Simulation summary

According to DFT-PBEsol, ZrSiC2 (space group R3m) has a lowest zone-center optical phonon frequency (negative if imaginary) of -36.95 1/cm.
According to DFT-r2SCAN, ordered CaGe0.5Si0.5 (space group Amm2) has an enthalpy of formation of -0.68 eV/atom.
At the DFT-HSE06 level, Nb4B2SnSe (space group P-6m2) (remark: without LO-TO splitting) shows a highest optical phonon frequency at Γ of 661 1/cm.
According to mBEEF, BiAg3S2Te2 (space group C2) has an enthalpy of formation of -0.09 eV/atom.
According to PET-OMAD-S+D3(BJ) (machine-learned potential), ordered W0.25Mo0.75S2 (space group P-6m2) has a V/N of 16.3 A^3/atom.
According to AM05, Cu3PS4 (space group Pmn2_1) ((010) in-plane biaxial strain of -1%) has a computed band-gap energy of 1.23 eV.
According to MACE-MPA-0 (machine-learned potential), ZnAu2Ti (space group P4/mmm) (remark: without LO-TO splitting) has a highest optical phonon frequency at Γ of 209 1/cm.
According to HISS, TaNbAsBi (space group Pc) has a V/N of 19.7 A^3/atom.
At the SevenNet-l3i5 (machine-learned potential) level, Tl5CuY (space group P4/mmm) shows an enthalpy of formation of -0.03 eV/atom.
According to PET-MAD-S 1.6 (machine-learned potential), GaZn6Y2 (space group P-3m1) has an enthalpy of formation of -0.40 eV/atom.
At the DFT-r2SCAN level, Sn2CdBeSb2As2 (space group Fmm2) shows a V/N of 28.1 A^3/atom.
At the TASK level, Al2InCNO (space group R-3m) shows a computed band-gap energy of 0.38 eV.